Computed values

MgAl2ZrO6 in R32 / DFT (PBE) / lattice constant a: 5.147 angstrom / unit-cell edge length c: 12.65 angstrom / theoretical density: 4.557 g/cc / avg. NN distance rNN: 1.924 angstrom
InGaNAs in Pm / r2SCAN+D3(BJ) / mean density of states in a window of roughly ±0.4 eV centred on EF: 0.095 states/eV per atom
AgIn2Sn2 in I4/mmm, -1% uniaxial strain along [110] / DFT (PBEsol) / mean transverse strain ε_trans: 0.433 %
ScNaSn in F-43m / DFT (PBEsol) / atomic volume: 24.9 Å^3/atom